When a near-interface Ga dangling bond backed by three As, Al2O3 on In0.5Ga0.5As(110) (1.1 Å from interface 1 into the In0.5Ga0.5As, whose upper (110) face abuts Al2O3) is calculated with HSE (remark: one site in one model; one charge is only metastable; a charge may be bound only by the small cell; this method failed its lab check on Si and SiC; includes rebonding), the E_T,vert(-1→0) − E_V(In0.5Ga0.5As) is 0.13 eV, the Franck-Condon relaxation energy in charge state 0 after the vertical transition from -1 is 0.70 eV and the total mass-weighted displacement, 0/-1 is 7.8 amu^½ Å.